amorphous InGaZnO4, 96 O atoms, defect-free, melt-quenched sample 6 by r2SCAN with semicore states (remark: such values missed their lab check; a learned potential made the glass) -> mean absolute ¹⁷O quadrupolar coupling constant C_Q over all sites 3.27 MHz, mean absolute ¹⁷O quadrupolar coupling constant C_Q over the 34 sites coordinated by 3 metal atoms 4.63 MHz, mean absolute ¹⁷O quadrupolar coupling constant C_Q over the 59 sites coordinated by 4 metal atoms 2.57 MHz, mean absolute ¹⁷O quadrupolar coupling constant C_Q over the 3 sites coordinated by 5 metal atoms 1.75 MHz